{"formula": "tetragonal LaNiAgP2", "sg": "#129", "xc": "r2SCAN meta-GGA", "position of the reflectivity dip [nm]": 620, "reflectivity at the dip wavelength [%]": 40}
{"formula": "tetragonal TaPt3Al2", "sg": "#123", "xc": "r2SCAN meta-GGA", "position of the reflectivity dip [nm]": 410, "reflectivity at the dip wavelength [%]": 41}
{"formula": "rhombohedral Sc4Pd2AgGa", "sg": "#166", "xc": "r2SCAN meta-GGA", "position of the reflectivity dip [nm]": 410, "reflectivity at the dip wavelength [%]": 30}
{"formula": "tetragonal ScMgCu4Zn2", "sg": "#123", "xc": "r2SCAN meta-GGA", "position of the reflectivity dip [nm]": 410, "reflectivity at the dip wavelength [%]": 44}
{"formula": "hexagonal CaNi3Al2", "sg": "#191", "xc": "r2SCAN meta-GGA", "position of the reflectivity dip [nm]": 410, "reflectivity at the dip wavelength [%]": 35}
{"formula": "Ca2Au6Ge", "sg": "Fm-3m", "xc": "r2SCAN meta-GGA", "position of the reflectivity dip [nm]": 660, "reflectivity at the dip wavelength [%]": 60}
{"formula": "hexagonal NiAuSe2", "sg": "#194", "xc": "r2SCAN meta-GGA", "position of the reflectivity dip [nm]": 670, "reflectivity at the dip wavelength [%]": 31}
{"formula": "tetragonal YTi2Rh3", "sg": "#123", "xc": "r2SCAN meta-GGA", "position of the reflectivity dip [nm]": 440, "reflectivity at the dip wavelength [%]": 46}
{"formula": "tetragonal SrMnBi2", "sg": "#139", "xc": "r²SCAN+rVV10", "position of the reflectivity dip [nm]": 620, "reflectivity at the dip wavelength [%]": 34}
{"formula": "ScNi2Sb", "sg": "P63/mmc", "xc": "r2SCAN meta-GGA", "position of the reflectivity dip [nm]": 470, "reflectivity at the dip wavelength [%]": 39}
{"formula": "monoclinic Sc4PTe2S", "sg": "#10", "xc": "r2SCAN meta-GGA", "position of the reflectivity dip [nm]": 450, "reflectivity at the dip wavelength [%]": 27}
{"formula": "URh6Pb", "sg": "P4/mmm", "xc": "r2SCAN meta-GGA", "position of the reflectivity dip [nm]": 490, "reflectivity at the dip wavelength [%]": 58}